Relaxed structures from a DFT study of these cases:
- MoO2Br2 adsorbed on a disordered RuO2 layer on Ru(0001), with 3.8 OH per nm² (a model of ruthenium's native oxide)
- the reaction O-H* + MoO2Br2 → O-MoO2Br* + HBr on a disordered RuO2 layer on Ru(0001), with 3.8 OH per nm² (a model of ruthenium's native oxide)
- the reaction MoO2Br2 → MoO2Br* + Br* on a disordered RuO2 layer on Ru(0001), with 3.8 OH per nm² (a model of ruthenium's native oxide)
- the reaction O-H* + MoO2Br2 → O-MoOBr2(OH)* on a disordered RuO2 layer on Ru(0001), with 3.8 OH per nm² (a model of ruthenium's native oxide)

They can include metastable forms and reference structures, such as a clean host or a free molecule. Learned potentials proposed many of the starting structures, and made any amorphous part.

A slab (BrH5MoO37Ru91, net moment 2.9 μB), relaxed in r2SCAN+rVV10 with the first 25 atoms held:
135
Lattice="13.485 0 0 -6.7425 11.6784 0 0 0 27.5" pbc="T T F"
Ru 1.348 0.779 6
Ru 4.045 0.779 6
Ru 6.742 0.779 6
Ru 9.44 0.779 6
Ru 12.136 0.779 6
Ru 0 3.114 6
Ru 2.697 3.114 6
Ru 5.394 3.114 6
Ru 8.091 3.114 6
Ru 10.788 3.114 6
Ru -1.348 5.45 6
Ru 1.348 5.45 6
Ru 4.045 5.45 6
Ru 6.742 5.45 6
Ru 9.44 5.45 6
Ru -2.697 7.786 6
Ru 0 7.786 6
Ru 2.697 7.786 6
Ru 5.394 7.786 6
Ru 8.091 7.786 6
Ru -4.045 10.121 6
Ru -1.348 10.121 6
Ru 1.348 10.121 6
Ru 4.045 10.121 6
Ru 6.742 10.121 6
Ru 5.388 1.56 8.032
Ru 1.344 3.896 8.021
Ru 4.041 3.9 8.05
Ru 9.43 3.883 8.012
Ru -2.679 6.234 8.031
Ru -0.016 6.247 8.028
Ru 2.735 6.238 8.048
Ru -4.038 8.53 8.028
Ru 1.356 8.575 8.038
Ru 6.747 8.555 8.011
Ru -5.387 10.916 8.016
Ru -2.69 10.895 8.04
Ru 0.002 1.546 8.058
Ru 8.1 1.547 8.066
Ru 10.782 1.549 8.068
Ru 2.677 1.562 8.075
Ru -1.357 3.897 8.053
Ru 6.746 3.879 8.062
Ru 5.412 6.205 8.072
Ru 8.076 6.242 8.057
Ru -1.347 8.576 8.079
Ru 4.074 8.589 8.063
Ru -0.019 10.884 8.078
Ru 2.704 10.89 8.103
Ru 5.384 10.919 8.058
Ru 9.444 5.432 10.035
Ru 1.353 5.521 10.016
Ru -4.062 10.123 10.028
Ru 6.793 10.252 10.05
Ru 6.701 0.756 10.121
Ru 4.045 0.856 10.126
Ru 5.392 3.077 10.12
Ru 8.092 3.056 10.112
Ru 10.746 3.103 10.055
Ru -0.023 3.198 10.063
Ru 2.617 3.162 10.14
Ru 6.785 5.364 10.149
Ru 5.438 7.69 10.134
Ru -2.67 7.765 10.139
Ru 0.002 7.796 10.119
Ru 2.794 7.784 10.104
Ru 8.188 7.793 10.142
Ru 1.315 0.809 10.174
Ru 12.165 0.821 10.18
Ru 9.438 0.86 10.192
Ru -1.294 5.435 10.158
Ru 4.11 5.444 10.157
Ru 1.241 10.029 10.173
Ru -1.365 10.089 10.233
Ru 4.247 10.04 10.261
O 2.647 10.782 11.347
O -0.532 4.243 11.759
O 8.928 2.254 11.966
O 9.556 5.181 11.951
O 1.271 6.035 11.988
O 5.715 7.351 12.028
O 6.693 0.603 12.062
O 4.015 1.189 12.053
O 2.277 3.411 12.112
O 8.501 7.744 12.126
O 3.078 7.886 12.076
O -2.369 10.183 12.068
O 1.215 1.002 12.179
O 11.85 1.129 12.197
Ru 6.799 8.912 12.236
O 5.023 9.92 12.227
Ru -3.991 11.443 12.216
O 6.962 4.81 12.296
Ru 4.146 3.182 12.37
O 4.228 5.205 12.407
Ru 6.439 11.345 12.356
Ru 6.905 2.512 12.482
Ru -0.133 7.461 12.646
Ru -2.099 5.566 12.678
Ru -2.868 8.233 12.737
Ru 1.852 9.315 12.651
O -5.469 10.295 12.842
Ru -0.494 10.491 12.837
Ru 0.908 4.51 13.148
Ru 8.314 5.947 13.245
O 11.058 3.756 13.322
Ru 2.746 6.377 13.257
Ru 5.85 5.974 13.482
O 5.386 2.753 13.576
O -1.178 8.715 13.629
Ru 12.082 2.124 13.807
Ru 9.374 2.872 13.782
O -0.473 5.834 13.755
O -3.295 6.631 13.783
O 1.418 7.778 13.82
O 1.12 10.566 13.827
O 0.149 3.007 14.044
H 7.809 0.874 14.206
O 7.708 1.844 14.261
O 8.524 4.387 14.347
O 7.159 7.109 14.29
O 12.886 0.311 14.363
O 4.332 6.945 14.43
O -3.617 9.294 14.412
O -1.485 11.282 14.443
O 2.333 4.844 14.592
H 5.486 11.463 14.835
O 10.579 1.983 14.897
H 6.494 4.185 15.033
O 5.761 4.821 14.988
H 4.289 6.554 15.316
H 1.921 5.154 15.41
Mo -2.533 10.231 15.45
O -3.5 11.258 16.359
Br -1.295 8.854 16.987

A slab (BrH5MoO37Ru91, net moment 4.9 μB), relaxed in r2SCAN+rVV10 with the first 25 atoms held:
135
Lattice="13.485 0 0 -6.7425 11.6784 0 0 0 27.5" pbc="T T F"
Ru 1.348 0.779 6
Ru 4.045 0.779 6
Ru 6.742 0.779 6
Ru 9.439 0.779 6
Ru 12.136 0.779 6
Ru 0 3.114 6
Ru 2.697 3.114 6
Ru 5.394 3.114 6
Ru 8.091 3.114 6
Ru 10.788 3.114 6
Ru -1.349 5.45 6
Ru 1.348 5.45 6
Ru 4.045 5.45 6
Ru 6.742 5.45 6
Ru 9.439 5.45 6
Ru -2.697 7.786 6
Ru 0 7.786 6
Ru 2.697 7.786 6
Ru 5.394 7.786 6
Ru 8.091 7.786 6
Ru -4.046 10.121 6
Ru -1.349 10.121 6
Ru 1.348 10.121 6
Ru 4.045 10.121 6
Ru 6.742 10.121 6
Ru 5.387 1.563 8.034
Ru 1.339 3.899 8.025
Ru 4.043 3.89 8.048
Ru 9.438 3.886 8
Ru -2.681 6.227 8.024
Ru -0.021 6.242 8.035
Ru -4.045 8.547 8.045
Ru 1.353 8.564 8.034
Ru 6.741 8.558 8.02
Ru -5.376 10.912 8.039
Ru -2.702 10.892 8.042
Ru 0.002 1.541 8.069
Ru 8.102 1.547 8.053
Ru 10.788 1.544 8.068
Ru 2.673 1.576 8.075
Ru -1.361 3.894 8.058
Ru 6.738 3.885 8.062
Ru 2.73 6.228 8.057
Ru 5.406 6.21 8.074
Ru 8.076 6.24 8.051
Ru -1.349 8.572 8.053
Ru 4.074 8.586 8.066
Ru -0.003 10.886 8.051
Ru 2.711 10.886 8.096
Ru 5.394 10.915 8.075
Ru 9.44 5.414 10.035
Ru 1.333 5.528 10.032
Ru 6.691 0.748 10.101
Ru 4.033 0.871 10.105
Ru 5.438 3.06 10.135
Ru 8.077 3.07 10.079
Ru 10.729 3.085 10.057
Ru -0.037 3.19 10.071
Ru 6.772 5.369 10.134
Ru -2.697 7.737 10.094
Ru -0.019 7.794 10.109
Ru 2.77 7.792 10.094
Ru 8.157 7.779 10.137
Ru 1.25 10.025 10.137
Ru -3.995 10.07 10.109
Ru 6.821 10.249 10.069
Ru 1.326 0.819 10.189
Ru 9.45 0.849 10.189
Ru 12.174 0.809 10.193
Ru 2.595 3.164 10.164
Ru -1.309 5.441 10.17
Ru 4.108 5.434 10.175
Ru 5.416 7.685 10.16
Ru -1.3 10.127 10.159
Ru 4.249 10.05 10.28
O 2.602 10.771 11.379
O -0.629 4.28 11.783
O -2.754 9.875 11.826
O 6.594 0.492 12.013
O 3.982 1.286 11.989
O 9.075 2.183 11.956
O 9.503 5.092 11.954
O 1.147 6.114 11.993
O 2.101 3.462 12.066
O 5.664 7.38 12.079
O 2.957 7.984 12.062
O 1.281 0.982 12.235
O 11.899 1.138 12.222
O 6.873 4.872 12.2
O 8.401 7.642 12.154
Ru 6.786 8.931 12.246
O 5.045 9.958 12.227
Ru 7.005 2.349 12.357
Ru 3.962 3.242 12.377
O 4.077 5.286 12.404
Ru 6.49 11.362 12.388
Ru -3.933 11.497 12.382
Ru -3.046 8.036 12.642
Ru -2.173 5.519 12.725
Ru -0.317 7.516 12.679
Ru 1.663 9.393 12.661
Ru -0.839 10.409 12.81
O -5.439 10.25 12.911
Ru 0.812 4.576 13.159
Ru 2.62 6.484 13.244
O 5.529 2.813 13.321
Ru 8.218 5.843 13.254
Ru 5.734 5.981 13.442
O 11.028 3.749 13.453
O -1.485 8.692 13.613
Ru 9.369 2.77 13.809
O -0.566 5.875 13.805
O -3.437 6.529 13.827
O 1.264 7.861 13.815
O 0.739 10.553 13.812
Ru 12.073 2.108 13.858
O -2.515 11.206 13.876
H 7.839 0.676 14.108
O 0.117 3.033 14.057
O 7.745 1.651 14.161
H 4.413 0.397 14.268
O 3.352 2.531 14.344
O 8.385 4.222 14.282
O 12.909 0.304 14.39
O 7.113 6.895 14.414
O 4.252 7.034 14.38
O 2.225 5.002 14.615
O 10.568 1.892 14.947
H 5.518 11.447 14.866
O 5.513 4.716 14.976
H 4.182 6.729 15.296
Mo 4.568 3.252 15.428
H 1.802 5.318 15.426
O 5.535 2.024 16.054
Br 3.355 3.954 17.425
